Calculated properties

Calculations on a single Ru atom adsorbed on the Ag(111) surface at a biaxial tensile strain of 1.5% with transition-state theory on PBEsol with r2SCAN+rVV10's prefactor (remark: not checked against measurements; only a scale, as the barrier is under 3 kT) yield a Γ_hop per path in the easiest direction at 25 °C of 4.1e+11 s⁻¹, a Γ_hop per path in the easiest direction at 100 °C of 5.5e+11 s⁻¹, a Γ_hop per path in the easiest direction at 250 °C of 7.5e+11 s⁻¹ and a Γ_hop per path in the easiest direction at 400 °C of 9e+11 s⁻¹.
With r2SCAN meta-GGA, we obtain for amorphous Ni60Nb40 with one Ni atom replaced by Pt (mean of the per-site values) (remark: not checked against measurements; a learned potential made the glass; only 2 sites gave a value) a substitution energy with bulk Pt and bulk Ni as reference states of -0.62 eV.
With r2SCAN+rVV10, we obtain for one Ar atom in amorphous phase of InGaZnO4 (most stable site in a single supercell, center 1.12 Å from the nearest unperturbed host atom, shortest guest–host distance d(Ar–O) = 2.69 Å) (remark: not checked against measurements; a learned potential made the glass; bonds of the glass change) an incorporation energy E_inc (free-gas reference, negative means bound) of 1.33 eV and a zero-point energy correction to the solution energy of 0.03 eV.
With BEEF-vdW on rev-vdW-DF2 geometries, we obtain for an ordered monolayer of the phosphonic acid C11H26NO3P (R-PO(OH)2 → RPO3H* + ½ H2, R = 11-aminoundecyl) on bare Co(0001) (3.81 molecules per nm², 1 per cell) (remark: not checked against measurements) an energy of reaction per attached molecule starting from the unfunctionalised substrate and the gas (negative if downhill) of -1.63 eV and a work function of the unfunctionalized surface of 5.14 eV.
With r2SCAN on r2SCAN+rVV10 geometries, we obtain for a surface Ru atom (bonded to 2 H and 9 Ru, and to N of the adsorbate; 0.1 Å above the adsorbate-free surface's top heavy atom; one of 2 alike) beside intact adsorbed Al(NMe2)3 on (0001) surface of ruthenium with every fcc hollow occupied by one hydrogen atom (coverage = 0.99/nm2) (remark: a bond of the surface opens) a Bader charge on Ru in the ground state of 0.23 e and an atoms-in-molecules (AIM) charge on Ru with the core vacancy present and its charge counted of -0.08 e.
Calculations on the electron-impact fragmentation of SnF4(OH2) gas into the cation SnF3(OH2)⁺ and the atomic anion F⁻ with CCSD(T)//ωB97X-D3(BJ) (remark: not checked against measurements) yield a thermochemical reaction threshold ΔE(0 K) of 9.69 eV.
Calculations on an O atom (bonded to 2 In and 1 Ga at 1.84 to 2.11 Å) in amorphous indium-gallium oxide (2:1 In:Ga) (defect-free, melt-quenched sample 3) with r2SCAN meta-GGA (remark: such values missed their lab check; a learned potential made the glass; the sign means little, as η is near 1) yield a C_Q (e²qQ/h) of ¹⁷O of -4.09 MHz and a quadrupolar asymmetry parameter ηQ of 0.96.
With transition-state theory on RPBE//r2SCAN+rVV10, we obtain for the reaction N-H* + VCl4 → N-VCl3* + HCl (first ligand exchange) on β-Si3N4(0001) with 6.0 surface NH2 and 6.0 surface NH species per square nanometre (1.50 nm² supercell) (remark: r2SCAN+rVV10 missed its lab check on barriers; a lower path may exist) a log rate (base 10, s⁻¹ per free site) with the gas at 1 Torr as the initial state, at 100 °C of -16.0, a log rate (base 10, s⁻¹ per free site) with the gas at 1 Torr as the initial state, at 200 °C of -12.5, a log rate (base 10, s⁻¹ per free site) with the gas at 1 Torr as the initial state, at 300 °C of -10.3 and a log rate (base 10, s⁻¹ per free site) with the gas at 1 Torr as the initial state, at 400 °C of -8.6.
With G0W0@ωB97X-D3(BJ)//ωB97X-D3(BJ), we obtain for gaseous Ga(EtCp) (name: (ethylcyclopentadienyl)gallium) an ionization energy of occupied level 1, counted from the highest, degenerate levels grouped of 8.5 eV.
With ωB97M-V/SMD//B3LYP-D4, we obtain for HF2⁻-induced splitting of Si(OH)3-Ge(SiH3)3 (SiGe model cluster) at its Si–Ge bond under aqueous conditions (3 added explicit waters, c(etchant) = 1 mol/L, along the associative path) (remark: this method missed its lab check) a Gibbs free energy of the reactant complex relative to the separated reactants at 25 °C of 9.0 kJ mol⁻¹, a Gibbs free energy of the first transition state (Si-F bond formation and H transfer) relative to the separated reactants at 25 °C of 47.6 kJ mol⁻¹, a G_rel of the 1st intermediate (adduct, T = 25 °C, referenced to separated reactants) of 23.3 kJ mol⁻¹, a ΔG(separated reactants → Int2) at 25 °C, with the bond cleaved and a new substituent on the central atom of -16.1 kJ mol⁻¹, a TS3 free energy referenced to the free reactants (H transfer, 25 °C) of 12.8 kJ mol⁻¹ and a free energy of the product complex with respect to the isolated reactants at 25 °C of -88.1 kJ mol⁻¹.
Calculations on cyclo[CH(SiCl3)CHCHCHCH] adsorbed on Si/Ti-terminated C54-TiSi2(131) (axes a < b < c) with rev-vdW-DF2 (remark: some starts fell apart, so it may be short-lived) yield a ΔZPE of adsorption of -0.02 eV, a net atoms-in-molecules (AIM) charge of the adsorbate of -0.98 e, a work function change upon adsorption at one adsorbate per 1.11 nm² of -0.21 eV and a highest harmonic wavenumber of the adsorbate of 3138 cm^-1.
Calculations on bulk ZnSe (F-43m) in which In substitutes for 6.25% of the Zn (N_In = 1.4×10²¹ cm⁻³) (non-SOC calculation, ordered array of neutral impurities, host at its undoped r2SCAN lattice constants) with HSE06 on r2SCAN geometries (remark: not checked against measurements; its carriers are neither clearly free nor bound) yield a mean energy of the minority-spin In s level in the conduction band (above the valence band edge) of 3.25 eV, a bottom of the minority-spin In s level in the conduction band (above the valence band edge) of 3.13 eV, a top of the minority-spin In s level in the conduction band (above the valence band edge) of 3.29 eV, a filling of the minority-spin In s level in the conduction band of 0.0 % and a share on In of the minority-spin In s level in the conduction band of 37 %.
Calculations on CH3CC adsorbed on Al/Cu-terminated η2-CuAl(001) (axes b < c < a) with rev-vdW-DF2 (remark: this method missed its lab check) yield an E_f (vs. CH4(g), H2(g)) of 3.88 eV.
Calculations on the fourth intermediate in the aqueous cleavage of the Si-O bond of Si(OSiH3)2F-OSiH3 (a cluster model of SiO2) by water (3 further explicit waters, in pure water, associative path; at this point: adduct) with ωB97M-V/SMD//B3LYP-D4 yield a Wiberg bond index of the Si–O bond to the leaving group of 0.35, an IAO atomic charge at the Si centre of 1.93 e and an IAO charge on the leaving O of -0.85 e.
Calculations on wurtzite AlN with Zn on 16.7% of the cation sites and Zr on 16.7% of the cation sites ((0001) film at +3% biaxial strain, one quasi-random Al32Zn8Zr8N48 cell, uniform polarization reversal through the layered hexagonal structure) with r2SCAN+rVV10 (remark: this method missed its lab check; real films switch at far lower fields) yield an intrinsic coercive field from the maximum slope of the switching path, forward of 16.6 MV/cm and an intrinsic switching field from the maximum slope of the energy path, backward of 15.8 MV/cm.
Calculations on a Mn_Si center in beta-SiC (charge q = 0, 2S = 3, n_def = 1×10²⁰ cm⁻³) with HSE06 (partly with r2SCAN force constants) + T-matrix and Boltzmann transport (remark: the same calculation in r2SCAN missed its lab check; leaves out scattering by the defect's spin or reorientation; rough, as its electronic state depends on the k-points; rough, as a distortion around the defect is nearly unstable) yield a lattice thermal conductivity at 300 K with a boundary scattering length of 20 nm of 28.0 W/mK, a lattice thermal conductivity at 300 K with a boundary scattering length of 100 nm of 54.5 W/mK and a lattice thermal conductivity at 300 K with a boundary scattering length of 1000 nm of 72.8 W/mK.